Computed values

| Crystal | Theory | Result |
|---|---|---|
| the gas-phase ligand exchange ScBr3 + In(CH3)3 → Sc(CH3)Br2 + In(CH3)2Br | ωB97X-D3(BJ) | reacting Sc-Br bond length in reactant 1 2.41 Å; Mayer's bond order for the reacting scandium-bromine bond in the first-listed reactant 1.12; Sc partial charge in the first reactant (Hirshfeld scheme) 0.59 e; separation between the In and C atoms of the second reactant's reacting bond 2.15 Å; Mayer bond order of the second reactant's reacting indium–carbon bond 1.03; Hirshfeld partial charge on the In atom of the second reactant 0.60 e |
| vapor-phase ligand metathesis of ScCl3 with BBr3 giving ScBrCl2 and BBr2Cl | ωB97X-D3(BJ) | length of the newly formed Sc–Br bond in the first product 2.42 Å; Mayer's bond order for the new scandium-bromine bond in the first-listed product 1.09; net atomic charge of Sc in the first product by Hirshfeld partitioning 0.66 e; B-Cl bond length in the second product (bond formed by the reaction) 1.73 Å; Mayer's bond order for the new boron-chlorine bond in the second-listed product 1.36; B Hirshfeld charge (product 2) 0.11 e |
| the gas-phase ligand exchange Sc(CH3)2Br + Al(CH3)3 → Sc(CH3)3 + Al(CH3)2Br | ωB97X-D3(BJ) | reacting Sc-Br bond length in reactant 1 2.47 Å; Mayer's bond order for the reacting scandium-bromine bond in the first-listed reactant 0.98; Sc partial charge in the first reactant (Hirshfeld scheme) 0.74 e; separation between the Al and C atoms of the second reactant's reacting bond 1.96 Å; Mayer bond order of the second reactant's reacting aluminum–carbon bond 1.05; Hirshfeld partial charge on the Al atom of the second reactant 0.59 e |